When La2AsH3 (space group No. 12) is calculated with r2SCAN shifted to the HSE06 gap, the refractive index at 589 nm for light polarized along b is 3.73, the principal refractive index at 589 nm (axis inclined 5° to c) is 3.97 and the n (λ = 589 nm, E nearly ⊥ bc) is 4.19.

We ran r2SCAN+rVV10 on C9H10BF3N3P (space group P21) and found that its minimum C–H interatomic distance is 1.08 Å, its distance between nearest nitrogen atoms is 1.30 Å, its minimum C–N interatomic distance is 1.35 Å, its distance between nearest carbon atoms is 1.39 Å, its minimum B–F interatomic distance is 1.40 Å and its minimum P–N interatomic distance is 1.71 Å.

When YRa2O3Cl (space group No. 129) is calculated with HSE06, the calculated minimum vertical gap between the valence and conduction bands is 4.88 eV, the calculated electronic band gap Eg with SOC included is 4.82 eV and the calculated lowest direct energy gap with spin–orbit effects is 4.84 eV.

When TiFeBa2O6 (space group No. 156) is calculated with r2SCAN+U, the free-carrier plasma frequency is 0.31 eV, the Fermi-surface rms average of vF is 0.53 ×10⁵ m/s, the ρλ is 336 ×10⁻¹⁶ Ω m², the minimum unscreened plasma frequency is 0.05 eV, the ωp,max is 0.38 eV and the ρ0λ along the best axis is 230 ×10⁻¹⁶ Ω m².

We ran HSE06 on C22H18O8 (space group No. 2) and found that its calculated minimum vertical gap between the valence and conduction bands is 3.57 eV and its calculated electronic band gap Eg with SOC included is 3.57 eV.

We ran r2SCAN+rVV10 on Bi2InAu4Sb (space group No. 139) and found that its Sb 5p orbital occupancy per atom is 3.4 and its Sb 5p-band center vs. EF (occupied states) is -3.26 eV.

When LaTlS2 (space group No. 166) is calculated with r2SCAN+rVV10 shifted to the HSE06 gap, the direct absorption onset at α = 1 μm⁻¹ is 3.34 eV, the calculated energy difference ΔE (absorption onset minus band gap) is 0.75 eV, the direct absorption onset at α = 10 μm⁻¹ is 3.86 eV, the α at 589 nm (direct transitions only) is 0.00 per μm and the ideal solar cell efficiency η (thickness L = 0.5 μm, direct absorption) is 1.6 %.

We ran HSE06 on CeAg2K3Br9 (space group No. 164) and found that its calculated minimum vertical gap between the valence and conduction bands is 1.09 eV, its calculated electronic band gap Eg with SOC included is 0.85 eV and its calculated lowest direct energy gap with spin–orbit effects is 0.94 eV.

When MgGeSiO5 (space group C2/c) is calculated with r²SCAN, the ΔHf is -2.6 eV atom⁻¹.

When BiY3O6 (space group No. 36) is calculated with r²SCAN, the electron density-of-states effective mass is 1.2 mₑ, the effective density of states at the conduction band edge at 300 K is 3.3e+19 per cm³, the gap to the next-higher conduction band is 0.59 eV, the hole eff. mass is 1.8 mₑ, the m*_DOS,h is 1.8 mₑ and the effective valence band density of states (300 K) is 6e+19 per cm³.

We ran r²SCAN on Ni4LaSi4 (space group No. 87) and found that its unscreened Drude ħω_p is 3.00 eV, its unscreened plasma energy (minimum over polarisation directions) is 2.89 eV, its lowest plasmon energy is 16.09 eV, its solar absorptance of an opaque sample is 49 %, its visible light transmittance of a 10 nm film is 21 % and its bandwidth of hyperbolic dispersion is 0.00 eV.

We ran r²SCAN on YbMg (space group Pm-3m) and found that its σ_abs/V for a small spherical nanoparticle in water at λ = 400–700 nm is 31 μm²/μm³ and its σ_abs/V for a small spherical nanoparticle in water at λ = 700–1350 nm is 5.7 μm²/μm³.

We ran HSE06 on ThSrK2Te4 (space group No. 10) and found that its calculated band-gap energy is 1.9 eV.

When NbZr2HfO (space group No. 123) is calculated with r²SCAN, the average volume of hafnium atoms by Bader partitioning is 18.4 Å^3, the average volume of zirconium atoms by Bader partitioning is 17.0 Å^3, the average volume of niobium atoms by Bader partitioning is 27.1 Å^3 and the average volume of oxygen atoms by Bader partitioning is 9.9 Å^3.

When NiUS3 (space group Pnma) is calculated with r²SCAN, the Ni 3d orbital occupancy per atom is 8.7, the Ni 3d-band center vs. EF (occupied states) is -2.00 eV, the U 6d orbital occupancy per atom is 2.4, the U 5f orbital occupancy per atom is 2.9, the U 5f-band center vs. EF (occupied states) is -1.03 eV and the S 3p orbital occupancy per atom is 4.5.

We ran r²SCAN on YAuP2 (space group P4/nmm) and found that its electric field gradient Vzz at Y is 2.69 ×10²¹ V/m² and its ηQ(Y) is 0.00.

When Cs3Ge2I7 (space group No. 139) is calculated with r2SCAN+rVV10, the Cs 5p orbital occupancy per atom is 6.0, the barycentre of the filled part of the Cs 5p band referenced to the valence band edge Ev is -8.45 eV, the Ge 4s orbital occupancy per atom is 1.9, the barycentre of the filled part of the Ge 4s band referenced to the valence band edge Ev is -7.21 eV, the Ge 4p orbital occupancy per atom is 1.9 and the I 5p orbital occupancy per atom is 5.4.

When BaKI2Br (space group No. 63) is calculated with r2SCAN with spin–orbit coupling, the spin-orbit-induced spin splitting in the valence band is 0.00 meV, the VB spin-splitting coefficient α is 0.00 eV Å, the conduction-band spin splitting is 0.00 meV and the linear spin-splitting coefficient of the conduction band is 0.00 eV Å.

We ran r²SCAN on Ni3Pd3S8 (space group R-3m) and found that its ΔHf is -0.4 eV atom⁻¹.

We ran r2SCAN+U on Mn3Fe2CrP6O24 (space group No. 1) and found that its CBM effective mass is 1.40 mₑ.

We ran r2SCAN+rVV10 on Cs3Sm2AcTe6 (space group C2/m) (remark: 4f levels left out) and found that its energy above the convex hull is 6 meV/atom, its density is 5.58 g/cm3 and its SOC-corrected formation energy is -1.691 eV atom⁻¹.

We ran r2SCAN+U on gamma-WFe2O6 and found that its electron density-of-states effective mass is 7.8 mₑ, its effective density of states at the conduction band edge at 300 K is 5.4e+20 per cm³, its energy separation to the next conduction band of the same spin is 0.00 eV, its hole eff. mass is 3.1 mₑ, its m*_DOS,h is 4.5 mₑ and its effective valence band density of states (300 K) is 2.4e+20 per cm³.

When NiNa2F4 (space group No. 61) is calculated with r2SCAN+U, the average volume of sodium atoms by Bader partitioning is 8.3 Å^3, the average volume of nickel atoms by Bader partitioning is 8.7 Å^3 and the average volume of fluorine atoms by Bader partitioning is 15.1 Å^3.

When Ta2VW3 (space group P4/mmm) is calculated with r²SCAN, the Ta 5d orbital occupancy per atom is 4.0, the Ta 5d-band center vs. EF (occupied states) is -2.20 eV, the V 3d orbital occupancy per atom is 3.9, the V 3d-band center vs. EF (occupied states) is -1.50 eV, the W 5d orbital occupancy per atom is 5.0 and the W 5d-band center vs. EF (occupied states) is -2.08 eV.